Crystal & Case & Functional & Remark & Result \\
\hline
N on O's site in amorphous InGaZnO4 (cooled at 3 K/ps) & at an O site originally bonded to Ga at 1.82 Å, Zn at 1.91 Å, In at 2.07 Å & HSE06 & a learned potential made the glass; not checked against measurements, and a related check on crystals missed; a single hole may be bound too weakly; one site in one model & defect correlation energy U_eff 0.66 eV \\
interstitial C near the SiO₂/4H-SiC interfaces on both polar faces & 6.8 Å into the 4H-SiC from interface 1, the Si face, (0001), of 4H-SiC against SiO2, bonded to 1 C + 2 Si at charge +2, bonded to 1 C + 3 Si at charge -2 & HISS & one site in one model; a lower state of another sort isn't counted; the same calculation in HSE06 missed its lab check & effective correlation energy U_eff at charge state +1 0.76 eV \\
Si vacancy near the interface of SiO2 on Si(001) under 1.5% biaxial tension & 2.1 Å into the Si from interface 1, at a site bonded to 4 Si & HSE06 & one site in one model; the defect moves or rebonds away from this site; includes a wider rearrangement of the stack; a lower state of another sort isn't counted; this method missed its lab check & effective correlation energy U_eff at charge state 0 0.99 eV; effective correlation energy U_eff at charge state -1 0.03 eV \\